First-principles data

revTPSS predicts that RbKH2S2O6 [P-1] (2 + 2 superlattice) (remark: doubtful: it includes the strain energy of another functional's geometry) has a formation energy of -1.35 eV per atom.